DFT results

We ran r2SCAN+D3(BJ) on a (112̄0)-oriented surface of BaAgBi [P6₃/mmc] (9.8 Å slab) and found that its IP is 3.6 eV.
We ran PET-OMat-S (machine-learned potential) on the (11-20) surface of Al2NP [P3m1] (3.5 Å film) and found that its γ_surf is 0.3 J/m².
We ran r2SCAN meta-GGA on Ba₃CdFe₂O₆ [C2/m] and found that its net spin moment is 0.6 μ_B/atom.
As measured, GaAsO4 (P3121) has a formation enthalpy of -240.6 kcal/mol (298 K). When alpha-quartz-type GaAsO₄ is calculated with r2SCAN meta-GGA, the heat of formation is -1.7 eV per atom.
When substitutional Cd on the Al site (site 2 of 4) in IrAl [P3m1] (-3% biaxial strain in the (0001) plane, 1/16 doping) is calculated with DFT (PBE), the energy of substitution is 2.2 eV.
In the lab, undoped GaP0.5As0.5 (alloy, F-43m) shows a band gap of 2.05 eV. When a neutral P-on-Ga antisite (next to 1 Ga and 3 P) in CuPt-ordered Ga2PAs [R3m] (28-atom cell) is calculated with HSE06@PBE, the calculated maximum bandgap in the neighbourhood of the Fermi energy is 0.387 eV and the calculated electronic gap between occupied and empty levels is 0.387 eV.
We ran PBE+D3(BJ) on a two-dimensional crystal of ordered Sn₀.₅Ge₀.₅Se₂ [P2/m] (N = 3 layers) (remark: doubtful) and found that its WF is 5.7 eV.
We ran PET-OMAD-S (machine-learned potential) on In2CS [R3m] and found that its heat of formation is 0.3 eV per atom.